Computed values

We ran r2SCAN+rVV10 on rhombohedral ordered CaTe<sub>0.5</sub>S<sub>0.5</sub> (space group #166) and found that its bulk modulus is 51 GPa.